Simulation summary

- unsupported (001) nanosheet comprising 4 cationic layers of m-HfO2 (P21/c), with 2 H2O taken up on each face per 26 Å² cell: one-shot HSE06 on r2SCAN+rVV10 orbitals and geometries (remark: not checked against measurements; sensitive to the arrangement of H) change in ionisation energy from the bare film (from the bulk band edge, mean of both faces) -1.52 eV
- amorphous In-Ga-Zn-O (In:Ga:Zn = 1:3:6), Zn atom (bonded to 4 O at 1.93 to 2.07 Å), defect-free, quenched sample 1: HSE06 on r2SCAN geometries (remark: such values missed their lab check; a learned potential made the glass) quadrupole coupling C_Q of ⁶⁷Zn -18.2 MHz
- 4H-SiC in P63mc, Zn on Si's site, 4H polytype, charge 0, spin 1, on the hexagonal site of Si, about Cs symmetry, nucleus: Si with 4 C at 1.87 to 1.90 Å, 1.87 Å from the atom with the most spin: DFT-HSE06 net spin on the atom (in its Voronoi cell) 0.009 electrons, net s spin on the atom (in its PAW sphere) -0.002 electrons, net p spin on the atom (in its PAW sphere) -0.002 electrons, net d spin on the atom (in its PAW sphere) 0.009 electrons
- Ir in Fm-3m, free-standing 1.16 nm thick (100) film, 6 atomic layers, with 6.7 N atoms/nm² adsorbed in an ordered layer on the top face, 300 K, current along [011]: DFT-r2SCAN (remark: not checked against measurements; the adsorbed layer is unstable against desorbing as molecules) ballistic conductance per width (Fermi level shifted by -0.2 eV) 18.6 G₀/nm, ballistic conductance per width (Fermi level shifted by -0.1 eV) 17.3 G₀/nm, ballistic conductance per width (Fermi level shifted by +0.1 eV) 18.7 G₀/nm, ballistic conductance per width (Fermi level shifted by +0.2 eV) 18.8 G₀/nm
- silyl-transfer reaction ScCl3 + SiH2Cl2 → Sc(SiHCl2)Cl2 + HCl in the gas phase: PW6B95-D3(BJ)//ωB97X-D3(BJ) (remark: not checked against measurements) reaction enthalpy at 298 K 146.9 kJ/mol
- dissociation of adsorbed WF2 into adsorbed WF and F on W(110): RPBE//rev-vdW-DF2 (remark: this method puts whole depositions too far uphill) reaction energy (each species adsorbed separately) 0.08 eV
- low-density non-crystalline InGaZnO4 (mass density 5.24 g/cm³), O atom (bonded to 1 In, 1 Ga and 2 Zn; 3.01 Å from the defect) at interstitial H (charge -1; as a hydroxyl; nearest metals Zn at 2.4 Å, In at 2.6 Å, In at 3.0 Å, Ga at 3.2 Å and Ga at 3.2 Å): DFT-r2SCAN (remark: not checked against measurements; a learned potential made the glass; metals trap two of the electrons, and in HSE06 such forms are almost never as stable as charge +1; includes a lasting rearrangement of the glass; without the cell's charged background, about 0.2 eV higher per unit of positive charge; with the core hole its sign may differ) initial-state O 1s binding-energy shift (relative to its element's mean in the defect-free film) -0.13 eV, initial-state O 1s binding-energy shift (relative to the same atom without the defect) -0.16 eV
- gas-phase reaction MoCl5 + cyclo[NHSiH2NHSiH2] → Mo(NHSiH2NHSiH2Cl)Cl4, second reactant: a molecular model of a silazane ring of two Si; surface modeled: silicon nitride: transition-state theory with Eckart tunneling on r2SCAN-D4//ωB97X-D3(BJ) (remark: not checked against measurements; a structure keeps a stray imaginary mode; overstated, as the saddle lies below the reactants) log10 of the rate constant in cm³ molecule⁻¹ s⁻¹ (100 °C, high-pressure limit) -10.1, log10 of the rate constant in cm³ molecule⁻¹ s⁻¹ (200 °C, high-pressure limit) -11.2, log10 of the rate constant in cm³ molecule⁻¹ s⁻¹ (300 °C, high-pressure limit) -12.0, log10 of the rate constant in cm³ molecule⁻¹ s⁻¹ (400 °C, high-pressure limit) -12.6